{"formula": "Si(100)-(2×1) with one Si–NH2 and one Si–H per dimer and all Si–NH2 sites along the same edge of the row", "case": "bis(ethylcyclopentadienyl)ruthenium adsorbed on a full inhibitor layer of butanethiol (bound by BuSH + NH2* → C4H9S* + NH3; 3.4 per nm²), less one molecule per cell,, lateral cell area: 1.18 nm²", "xc": "r²SCAN+rVV10", "remark": "not checked against measurements; crowded by its periodic images", "adsorption energy for molecular (undissociated) adsorption, negative if favourable [eV]": -1.09}
{"formula": "bare W(110)", "case": "WOCl4 adsorbed on a full inhibitor layer of aniline (bound by aniline → C6H6N* + ½ H2; 2.7 per nm²), less one molecule per cell,, 1.48 nm² cell", "xc": "optB88-vdW//r²SCAN+rVV10", "remark": "not checked against measurements", "adsorption energy for molecular (undissociated) adsorption, negative if favourable [eV]": -4.48}
{"formula": "La2O3(0001) (hexagonal, hydroxylated, 10.0 OH/nm²)", "case": "tricarbonyl(trimethylenemethane)ruthenium adsorbed on a full inhibitor layer of aniline (bound by aniline + OH* → C6H6N* + H2O; 3.3 per nm²), less one molecule per cell,, lateral cell area: 1.20 nm²", "xc": "optB88-vdW//r²SCAN+rVV10", "remark": "not checked against measurements; the slab has a lower form; the surface has many forms, and lower ones may exist", "adsorption energy for molecular (undissociated) adsorption, negative if favourable [eV]": -0.97}
{"formula": "Cu2O(100) with 5.6 bridging OH per nm² (a model of copper's native oxide)", "case": "H2O adsorbed on a full inhibitor layer of ethanol (bound by EtOH + OH* → C2H5O* + H2O; 5.6 per nm²), 1.43 nm² cell", "xc": "optB88-vdW//r²SCAN+rVV10", "remark": "r2SCAN+rVV10 missed its lab check on layers' densities and losses", "adsorption energy for molecular (undissociated) adsorption, negative if favourable [eV]": -0.14}
{"formula": "a-HfO2 with a surface OH coverage of 6.7 per nm²", "case": "tetrakis(dimethylamido)hafnium adsorbed on a full inhibitor layer of HCOOH (bound by HCOOH + OH* → CHO2* + H2O; 6.7 per nm²), lateral cell area: 1.19 nm²", "xc": "ωB97M-V//r²SCAN+rVV10", "remark": "not checked against measurements; one patch of a glass that a learned potential made", "adsorption energy for molecular (undissociated) adsorption, negative if favourable [eV]": -1.39}
{"formula": "bare Ru(0001) slab", "case": "bis(1-dimethylamino-2-propoxo)copper adsorbed, lateral cell area: 1.57 nm²", "xc": "optB88-vdW//r²SCAN+rVV10", "remark": "not checked against measurements; the adsorbed molecule has a nearly broken bond", "adsorption energy for molecular (undissociated) adsorption, negative if favourable [eV]": -4.17}
{"formula": "bare TiN(100) slab", "case": "bis(acetylacetonato)dicarbonylruthenium adsorbed, lateral cell area: 1.78 nm²", "xc": "RPBE//r²SCAN+rVV10", "remark": "not checked against measurements; the adsorbed molecule has a nearly broken bond", "adsorption energy for molecular (undissociated) adsorption, negative if favourable [eV]": -0.29}
{"formula": "uncovered t-W2N(001), β-Mo2N prototype", "case": "tetrakis(dimethylamido)hafnium adsorbed, lateral cell area: 1.46 nm²", "xc": "RPBE//r²SCAN+rVV10", "remark": "not checked against measurements; its electronic state is in doubt; the slab has a lower form", "adsorption energy for molecular (undissociated) adsorption, negative if favourable [eV]": -0.58}